Al(N(CH3)2)(iPr-amd) adsorbed on Al-terminated NiAl(100), iPr-amd: N,N'-diisopropylacetamidinate
functional: r²SCAN+rVV10//rev-vdW-DF2
remark: the same calculation in rev-vdW-DF2 missed its lab check
ΔE_form (ref. Al(s), CH4(g), NH3(g), H2(g)): 5.79 eV

gas-phase reaction GeH2(NH2)2 + NH3 → GeH(NH2)3 + H2
functional: transition-state theory with Eckart tunneling on ωB97M-V//ωB97X-D3(BJ)
remark: this method missed its lab check on rates
log10 of the reaction efficiency k/k_coll at 100 °C in the high-pressure limit: -27.1
log10 of the reaction efficiency k/k_coll at 200 °C in the high-pressure limit: -22.5
log10 of the reaction efficiency k/k_coll at 300 °C in the high-pressure limit: -19.5
log10 of the reaction efficiency k/k_coll at 400 °C in the high-pressure limit: -17.3

zinc-blende gallium arsenide, V_As-Se_As, net spin 1 μB at charge +1 and 0 μB at charge 0
functional: DD-r²SCAN
remark: one charge is never the lowest (negative U); other motions may carry the capture; one vibration describes it poorly; from an extrapolated curve; such barriers missed their lab check, and real ones can be far lower
Marcus activation energy for electron capture by the defect in charge state +1: 0.17 eV

cubic Mo3Al (Pm-3n), He at a vacancy trap on the Al sublattice, He next to 12 Mo
functional: RPBE on rescaled r²SCAN geometries
remark: not checked against measurements
ZPE-uncorrected E_bind(He_i–vacancy) with attraction taken as positive: 2.71 eV
Eb(He–vacancy) for interstitial He (positive = bound, incl. r²SCAN ZPE): 2.74 eV

Ta(N(CH3)2)5 + BH3 → TaH(N(CH3)2)4 + BH2N(CH3)2 (gas phase)
functional: ωB97M-V//ωB97X-D3(BJ)
remark: not checked against measurements
ΔHTS (298 K, singlet, step 2 of 2, vs. separated reactants): -107.2 kJ mol⁻¹

amorphous Ga-Zn oxide (Ga:Zn = 1:5), O atom (neighbours Zn at 1.93 Å (which has 3 O), Zn at 1.94 Å (4 O), Zn at 1.95 Å (4 O), Zn at 2.15 Å (4 O)), defect-free, quenched sample 5, 1 eV broadening, energy scale calibrated to ZnO's measured peak
functional: r²SCAN with half a core hole
remark: such values missed their lab check; a learned potential made the glass
E_onset (O K-edge, σ = 0.25 Mb): 531.80 eV
O K-edge XAS centroid (528–548 eV): 539.10 eV
O K-edge XAS peak position (1st of 3 peaks): 534.2 eV
photon energy of O K-edge absorption peak 2 of 3: 537.4 eV
oxygen K-edge NEXAFS peak position (3rd peak out of 3): 543.2 eV

the reaction SiH3Cl* → SiH2Cl* + H* on Si-terminated IrSi(011) (axes b < a < c) precovered with 19.1 Ir per nm², 1.57 nm² cell
functional: optB88-vdW//rev-vdW-DF2
remark: the same calculation in rev-vdW-DF2 missed its lab check on clean surfaces' barriers; the saddle is mainly another motion than the bond's breaking
transition-state energy referenced to the vapour-phase reactant: -0.52 eV

hydroxylated monoclinic HfO2(-111), with 2.3 terminal OH and 2.3 bridging OH per nm², band of the antisymmetric Si-C stretch of CH3 bonded to Si (mixed with the rock of CH3 bonded to Si; 2 modes per cell) at the reacting site after the step O-H* + SiMe3Cl → O-SiMe3* + HCl, 1.3 nm² cell
functional: DFT (PBEsol)
remark: such values missed their lab check in r2SCAN+rVV10; the product may have lower forms
harmonic freq. (intensity-weighted avg.): 659 cm⁻¹

first intermediate in the aqueous cleavage of the B-O bond of B(OH)2-OSi(OH)3 (a cluster model of borosilicate glass) by water, 6 further explicit waters, in pure water, associative path; at this point: adduct
functional: ωB97M-V/SMD//B3LYP-D4
B-O Wiberg bond order (bond to the leaving group): 0.80
IAO net charge q(B) of the central atom: 0.89 e
IAO charge on the leaving O: -0.90 e

clean W(110) surface, surface W atom (bonded to 10 W, and to Cl of the adsorbate; level with the adsorbate-free surface's top heavy atom; one of 4 alike) beside the adsorbed product of the step BCl3 → BCl2* + Cl*, coverage 0.88 per nm²
functional: RPBE ΔSCF on r²SCAN+rVV10 geometries
remark: its lab check passed, but had no case like this; the product may have lower forms
EB(W 4f7/2) (EF = 0, calibrated to one experimental line): 31.24 eV
XPS chemical shift of W 4f7/2 from the substrate component: -0.15 eV

surface reaction of adsorbed MoI4 with adsorbed H, giving adsorbed MoI3 and HI, on Si-terminated tetragonal MoSi2(112) carrying 7.3 pre-adsorbed H per nm², 1.24 nm² cell
functional: optB88-vdW//rev-vdW-DF2
remark: the same calculation in rev-vdW-DF2 missed its lab check on clean surfaces' barriers; the surface itself rearranges; the layer rearranges into a higher form than its reference, and a lower one may exist; the clean surface was searched harder than the layer; only an estimate, as no saddle converged
ΔETS relative to the clean surface (gas-phase reference for both): 1.92 eV

amorphous In-Zn oxide (In:Zn = 2:1), O atom (bonded to 3 In at 2.04 to 2.15 Å), defect-free, quenched sample 3
functional: r2SCAN meta-GGA
remark: such values missed their lab check; a learned potential made the glass
¹⁷O NMR quadrupolar coupling parameter C_Q: 2.74 MHz
EFG asymmetry parameter η: 0.79

ZrSiO4 (I41/amd), P on Si's site next to a vacancy of Si, in its lowest form at each charge
functional: DD-r²SCAN
remark: not checked against measurements
defect relaxation volume for q = 0: 4.0 Å³

gaseous ScCl2(NHtBu), name: (tert-butylamido)dichloroscandium
functional: G0W0@ωB97X-D3(BJ)//ωB97X-D3(BJ)
remark: not checked against measurements
BE of occupied level 19 (levels counted from the highest, degeneracies grouped): 27.4 eV
BE of occupied level 20 (levels counted from the highest, degeneracies grouped): 39.6 eV

solid Y(C5H4SiMe3)3 (C5H4SiMe3 has SMILES C[Si](C)(C)c1cc[cH-]c1), molecular crystal, space group Pbca, 8 formula units per primitive cell
functional: rev-vdW-DF2
D_calc: 1.294 g/cm^3
length of the shortest crystallographic axis: 8.147 Å
intermediate lattice parameter: 21.994 Å
longest unit-cell edge: 28.687 Å

alpha-quartz SiO2 (P3221), As on Si's site next to Ga on Si's site, charge -1, spin 1/2, about C1 symmetry, nucleus: Si with 4 O at 1.60 to 1.63 Å, 2.96 Å from the atom with the most spin
functional: r²SCAN on HSE06 geometries
remark: this charge is never the stable one
integrated spin magnetization in the atom's Voronoi volume: 0.000 electrons